First-principles data

formula & space group & case & method & remark & result \\
\hline
Al5Ag4 & P-1 & palladium at the silver position (site 1 of 2), 1/16 substitution & HSE & doubtful: it includes the strain energy of another functional's geometry & ΔE_sub -1.8 eV \\
L21 AlCo2Ti & - & hafnium at the cobalt position, 1/16 substitution & r²SCAN & doubtful & unit-cell edge length a 5.875 Å; mean dopant–neighbour distance over the 8 closest atoms 2.681 Å; change in cell volume per atom 3.981 % \\
MnMoV2 & P4/mmm & neutral molybdenum antisite on the manganese site, 32-site supercell, all Δμ = 0 relative to the elemental phases & GGA-PBEsol & - & E_f 0.3 eV \\
Mg2SeI2 & P-3m1 & two-dimensional crystal, layer count 1 & rVV10 & - & formation enthalpy -1.3 eV/atom \\
ZrHf4Se10 & C2/m & two-dimensional crystal, layer count 1 & rev-vdW-DF2 & - & valence band maximum below the vacuum level 5.7 eV \\
In4Ag15Sb & P4/mmm & neutral silver-site vacancy (site 4 of 6), 40-site supercell, all Δμ = 0 relative to the elemental phases & WC & doubtful: it includes the strain energy of another functional's geometry & E_f 1.0 eV \\
Mg7CuPb4 & Fd-3m & far pair & GGA-PBEsol & - & density of states N(E) averaged over approximately E_F ± 0.4 eV 0.229 states/eV per atom; binding energy E_b of the defect pair (negative for attraction) 0.100 eV \\
W5Ge4Si6 & I4mm & molybdenum at the tungsten position (next to 4 Ge and 6 Si), dopant: Mo, 10% & GGA-PBEsol & - & density of states N(E) averaged over approximately E_F ± 0.4 eV 0.189 states/eV per atom \\
RbGeSbBr6 & P312 & (11-20) surface, 10.8 Å film & sX-LDA & - & electron affinity (EA) 4.3 eV \\
Cu3Au2Pt & C2/m & neutral oxygen interstitial defect, 36-site supercell, all Δμ = 0 relative to the elemental phases & GGA-PBEsol & - & E_f 1.0 eV \\
Pt4Ti3PdSi2Ge2 & I4mm & - & r²SCAN & - & D_calc 10.88 g/cm3; average nearest-neighbor distance 2.459 Å; unit-cell edge length a 5.404 Å; c lattice constant 12.88 Å; average nearest-neighbor distance for palladium atoms 2.303 Å; average nearest-neighbor distance for titanium atoms 2.518 Å \\
TaCl4 & C2/m & neutral Cl vacancy (site 1 of 3), 40-atom cell, Cl-rich & r2SCAN+rVV10 & - & E_f 4.4 eV \\